Q: What does PBEsol give for a neutral Al vacancy in Ti<sub>4</sub>CrAlN<sub>2</sub> (space group P-6m2) (calculated in a cell of 32 atoms)?
A: The average displacement of first-nearest-neighbor atoms away from the defect site is -0.006 angstrom and the maximum change in position of a host atom is 0.039 angstrom.

Q: What does rVV10 give for VMo<sub>2</sub>NbSe<sub>8</sub> (space group P-6m2)?
A: The highest spin magnetic moment among all atomic sites is 0.936 Bohr magnetons.

Task: estimate the r2SCAN+SOC result for RbAu<sub>2</sub>PSe<sub>4</sub> (space group I222).
Answer: electron effective mass m* 0.69 m_e

Task: estimate the Stillinger-Weber (force field) result for Zn<sub>2</sub>CdHgTe<sub>4</sub> (space group I-42m).
Answer: elastic modulus C<sub>44</sub> 19.74 GPa, maximum zone-centre phonon frequency ω<sub>max</sub> of the modelled cell 260.9 1/cm, Voigt-Reuss-Hill Poisson ratio ν<sub>VRH</sub> 0.329, longitudinal acoustic velocity (polycrystalline average) 3.352 km/s, polycrystalline shear wave velocity 1.691 km/s and θ<sub>D</sub> from elastic constants 179.7 K

Q: What does r2SCAN give for Ti<sub>3</sub>Ga (space group Pm-3m)?
A: The density of states within about 0.2 eV of the Fermi energy is 0.944 states/eV per atom.

Task: estimate the AM05 result for Hf3Pd4Si4 (space group Immm) (remark: doubtful: it includes the strain energy of another functional's geometry).
Answer: formation energy per atom -0.93 eV/atom

Q: What does PET-MAD-S 1.6 (machine-learned potential) give for the (11-20) surface of Ga3NPSb (space group P3m1) (3.7 Å film)?
A: The E<sub>surf</sub> is 0.17 J/m^2.

Task: estimate the MACE-MPA-0 (machine-learned potential) result for HfZr<sub>2</sub>N (space group Immm).
Answer: Hill shear modulus 58.28 GPa, E<sub>Hill</sub> 150.7 GPa, Voigt-Reuss-Hill Poisson ratio ν<sub>VRH</sub> 0.293, longitudinal acoustic velocity (polycrystalline average) 4.822 km/s, polycrystalline shear wave velocity 2.609 km/s and θ<sub>D</sub> from elastic constants 329.7 K

Q: What does PBEsol give for a neutral As vacancy (site 2 of 5) in Ga<sub>6</sub>As<sub>5</sub>Sb (space group P3m1) (calculated in a cell of 36 atoms) (remark: doubtful)?
A: The net spin magnetisation per cell is 0.241 Bohr magnetons and the highest spin magnetic moment among all atomic sites is 0.030 Bohr magnetons.

Q: What does PBEsol give for HfW<sub>2</sub>TiO<sub>8</sub> (space group Cmm2)?
A: The density of states within about 0.4 eV of the Fermi energy is 0.434 states/eV per atom.

Q: What does HSE06 give for a (100) surface slab of ScPd<sub>7</sub>Ge<sub>2</sub> (~8 Å thick, indexed on the ordered crystal's axes)?
A: The work function φ is 4.56 eV.

Task: estimate the PBEsol result for the (100) surface of WV2IrO8 (space group Imm2) (9.8 Å film).
Answer: E<sub>surf</sub> 1.02 J/m^2

Q: What does optB88-vdW give for RuCu<sub>5</sub>(100) surface (space group C2/m) (t<sub>film</sub> = 15.4 Å) (remark: doubtful: it includes the strain energy of another functional's geometry)?
A: The E<sub>surf</sub> is 1.69 J/m^2.

Task: estimate the r2SCAN+SOC result for Ir3InAl2 (space group P4/mmm).
Answer: density of states within about 0.4 eV of the Fermi energy 0.241 states/eV per atom

Task: estimate the SCAN+rVV10 result for Hf substituting for Ta in 2H-TaS2 (space group P63/mmc) (4.17% Hf) (remark: doubtful: the cells may differ in a second way, such as a distortion that only some of them made, so their differences needn't come from the stated change).
Answer: density of states within about 0.4 eV of the Fermi energy 0.555 states/eV per atom

Task: estimate the PBEsol result for KNa<sub>2</sub>GaH<sub>6</sub> (space group Fm-3m).
Answer: volume per atom 14.1 Å3/atom

Task: estimate the LDA result for a neutral Co antisite on the Zn site (next to 8 Ti and 6 Zn) in Ti<sub>4</sub>CoZn<sub>3</sub> (space group P4/mmm) (32-atom supercell, referenced to the pure elements) (remark: doubtful: it includes the strain energy of another functional's geometry).
Answer: ΔE<sub>f</sub> 0.11 eV

Task: estimate the r2SCAN result for Si substituting for Ga (site 1 of 3) in InGa5P4As2 (space group C222) (1 in 10) (remark: doubtful).
Answer: ΔE<sub>sub</sub> 1.64 eV

Q: What does optB88-vdW give for Nb<sub>3</sub>WMo<sub>2</sub>(010) surface (space group Cm) (t<sub>film</sub> = 4.8 Å) (remark: doubtful: it includes the strain energy of another functional's geometry)?
A: The E<sub>surf</sub> is 3.15 J/m^2.

Task: estimate the r2SCAN+D3(BJ) result for a sheet of WMoS4 (space group Cm) (1 layer).
Answer: average distance from each atom to its closest neighbor 2.402 angstrom, thickness between the outermost atoms 3.118 angstrom, unit-cell parameter a 3.172 angstrom and unit cell dimension b 5.496 angstrom

Q: What does rVV10 give for UCoGe(010) surface (space group Pnma) (t<sub>film</sub> = 8.7 Å)?
A: The work function φ is 4.00 eV.

Task: estimate the r2SCAN result for a Hf substitutional on Ta (next to 4 Mo and 4 W) in ordered TaW<sub>0.75</sub>Mo<sub>0.25</sub> (space group Pmmm) (1/16 substitution).
Answer: ΔE<sub>sub</sub> 0.68 eV

Task: estimate the GFN1-xTB (tight binding) result for GeSi<sub>7</sub>C<sub>7</sub>Sn (space group P3m1).
Answer: density of states within about 0.4 eV of the Fermi energy 0.084 states/eV per atom

Q: What does PBEsol give for a Co substitutional on Au in TiAu<sub>4</sub> (space group C2/m) (1/24 substitution)?
A: The ΔE<sub>sub</sub> is 0.19 eV.

Q: What does HSE06 give for Ba<sub>2</sub>PbSrO<sub>4</sub> (space group Cmmm)?
A: The mean interatomic distance between lead and its 6 nearest neighbouring atoms is 2.726 angstrom.

Q: What does r2SCAN give for AuTlS<sub>2</sub> (space group P4/mbm)?
A: The volume per atom is 25.2 Å3/atom.

Task: estimate the vdW-DF2 result for La6Sb2AsBr6 (space group P-31m).
Answer: theoretical energy gap 0.00 eV

Task: estimate the PBEsol result for Sn substituting for Ge (4-fold site) in La2AgZn4Ge3 (space group C222) (1 in 9).
Answer: ΔE<sub>sub</sub> -0.07 eV

Task: estimate the vdW-DF-cx result for IrAg<sub>2</sub>Zn<sub>5</sub> (space group C2/m).
Answer: density of states within about 0.4 eV of the Fermi energy 0.285 states/eV per atom

Q: What does PBEsol give for In<sub>3</sub>Au (space group Fm-3m)?
A: The formation energy per atom is 0.01 eV/atom.

Task: estimate the v2-sregTM result for CuAgRhI<sub>6</sub> (space group R3).
Answer: theoretical energy gap 0.00 eV

Q: What does PBEsol give for Rb<sub>2</sub>Li<sub>4</sub>Ac<sub>2</sub>BiSb<sub>3</sub> (space group Cm) (remark: doubtful)?
A: The static dielectric constant is 19.5.